formula  symmetry  system  functional  wavenumber of the lowest-lying optical phonon at the Brillouin zone centre (negative if imaginary) [cm-1]
InGa3P3Sb  R3m  -0.5% biaxial strain in the (0001) plane  SevenNet-0 (machine-learned potential)  36.93